Simulation summary

formula & space group & case & theory & substitution energy [eV] \\
\hline
tetragonal Nb$_{3}$B$_{2}$ & P4/mbm, #127 & $\mathrm{Mg_{Nb}}$ (12-fold site), substituted fraction x = 1/18 & r2SCAN+rVV10 & 1.56 \\